First-principles data

Task: estimate the r2SCAN+rVV10 result for the etch step (*Si)2SiCl2 + HCl(g) → (*Si)SiCl3 + *SiH (HCl breaking the Si-Si back bond; once the site has reacted with 1 HCl) on Si(111) covered by 1 ML H (one per top Si atom) (surface unit cell of 1.15 nm²).
Answer: length of the new Si-Cl bond in the product 2.05 Å and length of the new Si-H bond in the product 1.48 Å